Calculated properties

P63mc phase of GaN incorporating 1.2×10²¹ Ti atoms per cm³ in place of 2.78% of its Ga atoms, periodic array of neutral dopants, undoped r2SCAN lattice, site symmetry m, no SOC
functional: TASK on r2SCAN geometries
remark: not checked against measurements; another form is close in energy, and other methods may prefer it; dopant states pin the Fermi level, so the carrier count is an estimate
mean energy of the minority-spin Ti d level in the conduction band (above the valence band edge): 5.26 eV
bottom of the minority-spin Ti d level in the conduction band (above the valence band edge): 4.68 eV
top of the minority-spin Ti d level in the conduction band (above the valence band edge): 5.82 eV
filling of the minority-spin Ti d level in the conduction band: 0.0 %
share on Ti of the minority-spin Ti d level in the conduction band: 57 %

the aqueous half-reaction [TeO2F2(OH)2]²⁻ + 2 H⁺ + 2 e⁻ ⇌ [TeO2F2]²⁻ + 2 H2O
functional: DLPNO-CCSD(T)/CBS//B3LYP-D4 plus ωB97M-V/SMD solvation with no outer waters
remark: the same calculation in ωB97M-V/SMD missed its lab check; the method's mean absolute error on like measurements is 0.29 V
standard reduction potential vs SHE: 1.08 V